isolated slab with 6 metal-atom layers built from bulk P21/c HfO₂ in the (-111) orientation, 2 H₂O per face per 44 Å² cell, 2 Al_Hf and 1 O vacancy, surface-layer dopants by LDA on r2SCAN+rVV10 geometries (remark: not checked against measurements; includes a lasting rearrangement of the host) -> dissolution energy of α-Al₂O₃ in the host, with monoclinic HfO₂ expelled 0.445 eV per Al